Calculated properties

Task: estimate the r2SCAN+rVV10 result for CoBi2O6 (space group P-31m) (+2.4% uniaxial strain along [0001], other dimensions held).
Answer: magnetic moment 0.34 μB/atom

Q: What does WC give for orthorhombic WRuCoNi (space group Pmmm, #47)?
A: The magnetic moment is 0.17 μB/atom.

Task: estimate the PBEsol result for trigonal Pt7Ni2 (space group P-31m, #162) (biaxial ε∥ = +1.6%, (11-20) plane).
Answer: magnetic moment 0.36 μB/atom

Task: estimate the PBEsol result for Ba2CrNbSO5 (space group I4mm) (remark: not the ground state).
Answer: magnetic moment 0.30 μB/atom

Q: What does PBEsol+SOC give for tetragonal TiCu2Pd (space group P4/mmm, #123)?
A: The magnetic moment is 0.29 μB/atom.

Task: estimate the PBEsol result for Ta2WCo (space group Fm-3m) (on the lattice of Ta2WRu).
Answer: magnetic moment 0.26 μB/atom

Q: What does PBEsol give for tetragonal PrRhSi (space group P4/nmm, #129)?
A: The magnetic moment is 0.76 μB/atom.

Task: estimate the PBEsol result for tetragonal YCuMnGe2 (space group I-4m2, #119).
Answer: magnetic moment 0.62 μB/atom